## (11-20) FeNaO6I surface (P312, No. 149), film thickness 7.5 Å
r2SCAN+rVV10 results
electron affinity (EA): 6.55 eV

## Pt2SnS2Se4 (C2/m, No. 12), atomically thin sheet, 2L
TM results
electron affinity (EA): 4.61 eV

## MgBa2AsSb, (100)-oriented film, ~10 Å thick, indexed on the ordered crystal's axes, outermost Ba replaced by Ca
HSE12s results
electron affinity (EA): 2.71 eV

## CaBe2N2 (I4/mcm), (100) surface, 5.5 Å film
r²SCAN results
electron affinity (EA): 2.64 eV

## (110) Zr3Sr2O8 surface (C2/m, No. 12), film thickness 11.2 Å
r²SCAN results
electron affinity (EA): 1.49 eV

## (100) CdK2SiTe4 surface (I-42m, No. 121), film thickness 8.5 Å
HSE results
electron affinity (EA): 3.38 eV

## Tl2RuCl2Br4 (C2/m), (001) surface, 11.7 Å film
HISS results
electron affinity (EA): 5.09 eV

## Pb2Bi2S5 (P-3m1), sheet, 2 layers
LDA results
electron affinity (EA): 5.56 eV

## Mo2WSe3Te3, neutral Te-on-Se antisite (TeSe) (next to 3 Mo) in a sheet, 27 atoms per supercell
mTASK results
remark: doubtful
electron affinity (EA): 3.16 eV

## (100) MgRb2CsBr5 surface (Immm, No. 71), film thickness 5.2 Å
EV93 results
electron affinity (EA): 1.69 eV

## FrZnI3 (Cmc21), (010) surface, 14.7 Å film
HSE results
electron affinity (EA): 2.51 eV

## ordered ReS0.5SeTe0.5 (P-1, No. 2), atomically thin sheet, layer number N = 1
HSE06+D3 results
electron affinity (EA): 3.73 eV